| formula | symmetry | functional | remark | result |
|---|---|---|---|---|
| NiPdPb2O8 | Imm2 | r2SCAN meta-GGA | doubtful: the average over energy may be far from the value at the Fermi level itself, and can even change the other way | DOS near E$_F$ (about ±0.4 eV) 0.330 states/eV per atom |
| TaRuCoGa | F$\bar{4}$3m | HSE03 | - | DOS near E$_F$ (about ±0.4 eV) 0.291 states/eV per atom; spin polarization near E$_F$ 95.57 %; largest atomic spin magnetic moment 1.473 μB |